DFT results

According to DFT (r2SCAN), sodium antimonate in Cmcm has a density of 5.44 g/cm3, an energy relative to competing phases of 52 meV atom⁻¹ and a cohesive energy per atom of 4.17 eV/atom. In experiments on NaSbO3 (R-3), the density is 4.8 g/cm³ (powder, commercial grade, about 95% pure).
According to r²SCAN+rVV10, PbBrCl₃ in P1̄ has a density of 4.67 g/cm3 and a cohesive energy per atom of 2.60 eV/atom.
According to r²SCAN+rVV10, zinc nitrate in Pa3̄ has a density of 3.06 g/cm3, an energy relative to competing phases of 9 meV atom⁻¹ and a cohesive energy per atom of 3.78 eV/atom.
According to DFT (r2SCAN), Au₅Cd in R32 has a density of 16.99 g/cm3, an energy relative to competing phases of 7 meV atom⁻¹, a cohesive energy per atom of 3.13 eV/atom and a total density of states (TDOS) at EF of 0.27 per eV per atom.